* gallium phosphide, complex formed by gallium-site silicon and a gallium-site vacancy, charge +1, spin 3/2, about Cs symmetry, nucleus: P with 4 Ga at 2.36 to 2.37 Å, 3.79 Å from the atom with the most spin, mean of 2 alike: DFT-HSE06 (remark: the ground state is unsure; the isotropic part lacks core polarization) ³¹P Fermi contact hyperfine constant 12.1 MHz, ³¹P dipolar HFC A_dip (A∥ = A_iso + 2A_dip) 6.49 MHz